Calculated properties

compound & space group & case & theory & remark & result \\
\hline
ZrTa4C5 & C2/m & +2.4% biaxial strain in the (001) plane & DFT-r2SCAN & doubtful & ΔE vs. the undeformed cell 27.54 meV per atom \\
orthorhombic YSc₄N₅ & Immm, orthorhombic & applied [100]–[010] shear of +1.5% & DFT-PBEsol & - & ΔE vs. the undeformed cell 1.283 meV per atom; shear stress component 2.311 GPa \\
zincblende indium(III) arsenide & - & uniaxial strain ε = +1.5% along [111] & DFT-PBE & - & ΔE vs. the undeformed cell 1.634 meV per atom; applied uniaxial stress (σ > 0 for tension) 1.189 GPa \\
trigonal GeSi₂ & P3m1, trigonal & biaxially strained by -2.4% in the (11-20) plane & DFT (LDA) & - & ΔE vs. the undeformed cell 15.31 meV per atom; mean in-plane stress σ∥ (positive = tensile) -5.117 GPa \\
monoclinic Ga₃Nb₃N₈ & Pm, monoclinic & biaxially strained by +1% in the (100) plane & DFT-PBE & - & ΔE vs. the undeformed cell 1.474 meV per atom; mean in-plane stress σ∥ (positive = tensile) 1.692 GPa \\
tetragonal hafnium zirconate & P-4m2, tetragonal & (001) plane strained biaxially by +2.4%, remaining dimensions unchanged & MACE-MPA-0 (machine-learned potential) & - & ΔE vs. the undeformed cell 22.38 meV per atom; mean in-plane stress σ∥ (positive = tensile) 12.38 GPa \\
trigonal WAlN₂ & P3m1, trigonal & biaxially strained by +2.4% in the (0001) plane & PET-OMAD-S (machine-learned potential) & - & ΔE vs. the undeformed cell 19.71 meV per atom; mean in-plane stress σ∥ (positive = tensile) 10.95 GPa \\
rhombohedral In₃Al₂As₂Sb₃ & R3m, rhombohedral & (0001) plane strained biaxially by +2%, remaining dimensions unchanged & DFT-PBE & - & ΔE vs. the undeformed cell 7.967 meV per atom; mean in-plane stress σ∥ (positive = tensile) 1.976 GPa \\